Calculated properties

We ran r²SCAN on Ca2FeAlO5 (space group Ima2) and found that its magnetization M is 0.00 μ_B/atom.

We ran r2SCAN+U on CsMnCrF6 (space group Imma) and found that its magnetization M is 0.00 μ_B/atom.